bare wurtzite ZnO(10-10), F atom (in F5Mo; bonded to Mo, and to Zn of the surface; F-Mo 2.01 Å, F-surface Zn 1.94 Å) of reacted MoF6 (split into F5MoO (with O from the slab, on Zn) and F (on Zn)), coverage 0.75 per nm² by HSE06 ΔSCF on r²SCAN+rVV10 geometries (remark: not checked against measurements; other products may be lower) -> core-level F 1s binding-energy shift (relative to F bonded to Mo in gaseous MoF6) -2.33 eV
4H-silicon carbide, complex of Sc incorporated on the Si sublattice and B incorporated on the Si sublattice, 4H polytype, charge -1, Cs symmetry, local vibrational mode: the highest of 4, in a phonon gap by DFT-r2SCAN -> share of the mode's kinetic energy (on a C 1.74 Å from the defect's B, the higher in share of 2 such) 0.28, share of the mode's kinetic energy (on the defect's B) 0.16, share of the mode's kinetic energy (on a C 1.74 Å from the defect's B, the lower in share of 2 such) 0.15, share of the mode's kinetic energy (on a nearby C, the higher in share of 2 such) 0.05, share of the mode's kinetic energy (on a C 1.84 Å from the defect's B) 0.04, share of the mode's kinetic energy (on a nearby C, the lower in share of 2 such) 0.04
amorphous In-Ga oxide (In:Ga = 1:2), Ga atom (neighbours O at 1.81, 1.85 and 1.87 Å; H at 1.59 Å; nearest metal In at 3.35 Å; 1.59 Å from the defect) at an O vacancy holding one H (charge -1; as H on metal; the missing O was bonded to 3 Ga; nearest metals Ga at 1.6 Å, Ga at 2.1 Å, Ga at 2.9 Å, In at 3.1 Å and In at 3.4 Å) by r²SCAN ΔSCF (remark: not checked against measurements; a learned potential made the glass; metals trap two of the electrons, and in HSE06 such forms are almost never as stable as charge +1; includes a lasting rearrangement of the glass; without the cell's charged background, about 0.2 eV higher per unit of positive charge) -> core-level Ga 2p binding-energy shift (relative to its element's mean in the defect-free film) -0.18 eV
the reaction AlH(CH3)* → Al(CH3)* + H* on Al-terminated NiAl(100) by r²SCAN+rVV10//rev-vdW-DF2 (remark: this method puts whole depositions too far uphill) -> reaction energy (each species adsorbed separately) -0.23 eV